LDA predicts that HfSe2 (space group P21/c) has a V/N of 21.7 A^3/atom.
SevenNet-l3i5 (machine-learned potential) predicts that KLiTa2O6 (space group R3m, rhombohedral) has a V/N of 12.9 A^3/atom.
rigid-ion Morse (force field) predicts that BaCaSn2O6 (space group P4/mmm) (-2.4% biaxial strain in the (001) plane) has a V/N of 13.1 A^3/atom.
MACE-MPA-0 (machine-learned potential) gives Nb3TiO8 (space group P2/m) a V/N of 11.9 A^3/atom.